DFT results

| Compound | Theory | Remark | Result |
|---|---|---|---|
| single H adatom on the Ru(0001) surface | DFT (PBEsol) | the same calculation in r2SCAN+rVV10 missed its lab check on barriers | Ed (hopping, easiest direction) 0.154 eV |
| isolated Mo adatom on Mo(110) with 0.25 ML of Ir substituted into the surface layer | RPBE | not checked against measurements; the added element's arrangement is assumed | Ed (hopping, easiest direction) 1.017 eV; Ea (exchange mechanism, adatom with surface atom) 1.686 eV |
| single Ru adatom on Co(0001) with In in a quarter of its top layer | RPBE | not checked against measurements; the adatom is metastable, as it's lower once it enters or rearranges the surface; the added element's arrangement is assumed | Ed (hopping, easiest direction) 0.982 eV; Ea (exchange mechanism, adatom with surface atom) 1.410 eV |
| a single Ni adatom on Si(100)-(2×1), with one Cl on each dimer atom | HSE06//r2SCAN+rVV10 | the same calculation in r2SCAN+rVV10 missed its lab check on barriers; it lies within the top layers, so is no ordinary adatom | Ed (hopping, easiest direction) 1.050 eV; hopping barrier in the direction with the second-lowest diffusion barrier 1.144 eV |
| Cr monomer on monolayer MoS2 | DFT (PBEsol) | the same calculation in r2SCAN+rVV10 missed its lab check on barriers | Ed (hopping, easiest direction) 0.349 eV |
| one Ti atom adsorbed on the Cu(111) slab with an applied equibiaxial tensile strain of 1.5% | DFT (PBEsol) | not checked against measurements | Ed (hopping, easiest direction) 0.021 eV |
| C/AlN(10-10) (single adatom, bare surface) | DFT (PBEsol) | the same calculation in r2SCAN+rVV10 missed its lab check on barriers | Ed (hopping, easiest direction) 1.942 eV; hopping barrier in the direction with the second-lowest diffusion barrier 2.382 eV |
| single C adatom on the Al(111) surface | RPBE | the same calculation in r2SCAN+rVV10 missed its lab check on barriers | Ed (hopping, easiest direction) 0.551 eV |
| a single O adatom on bare α-Al2O3(0001) | r2SCAN+rVV10 | this method missed its lab check on barriers | Ed (hopping, easiest direction) 1.459 eV |
| single Ru adatom on W(110) with Pb in a quarter of its top layer | DFT (PBEsol) | not checked against measurements; the adatom is metastable, as it's lower once it enters or rearranges the surface; the added element's arrangement is assumed | Ed (hopping, easiest direction) 1.558 eV; Ea (exchange mechanism, adatom with surface atom) 1.376 eV |
| isolated Ir adatom on Ir(111) with 0.25 ML of Pd substituted into the surface layer | RPBE | not checked against measurements; the added element's arrangement is assumed | Ed (hopping, easiest direction) 1.263 eV; Ea (exchange mechanism, adatom with surface atom) 1.298 eV |
| single Mo adatom on Ta(110) with Sb in a quarter of its top layer | RPBE | not checked against measurements; the adatom is metastable, as it's lower once it enters or rearranges the surface; it may sink or react before it hops; the adatom is partly embedded, or the surface buckles under it; the added element's arrangement is assumed | Ed (hopping, easiest direction) 1.136 eV; Ea (exchange mechanism, adatom with surface atom) 0.502 eV |